We ran HSE06 hybrid DFT on a defect pair of a hydrogen interstitial defect and a hydrogen interstitial defect (H_i–H_i) in baddeleyite-type hafnium dioxide and found that its pairing energy for Fermi level at the host's own trapped hole's level (positive means attraction) is -0.15 eV, its pairing energy for Fermi energy at mid-gap (positive means attraction) is -0.15 eV, its pairing energy for Fermi energy at the conduction band edge (positive means attraction) is -0.09 eV and its pairing energy for neutral pair from neutral constituents (positive means attraction) is 3.82 eV.